First-principles data

Within PBE, a two-dimensional (2D) nanosheet of niobium(IV) telluride (NbTe₂) is found to have a density of states N(E) averaged over approximately EF ± 0.2 eV of 1.047 states/eV per atom and an in-plane ⟨Y2D⟩ of 54.42 N/m.
Ba₄PbO₅ in No. 139 was studied in PBEsol, where its calculated band gap equals 1.17 eV.
bridgmanite (magnesium metasilicate) (+0.75% axial strain in the [100] direction) was studied in rigid-ion Morse (force field), where its strain energy Es equals 0.547 meV per atom and its uniaxial stress σ (positive in tension) equals 2.652 GPa.
delta′-niobium(III) nitride in No. 194 was studied in SCAN, where its density of states N(E) averaged over approximately EF ± 0.2 eV equals 0.293 states/eV per atom, its average Fermi velocity equals 4.412 10⁵ m/s and its relative energy E_rel vs. the WC-type polymorph equals 211.7 meV per atom.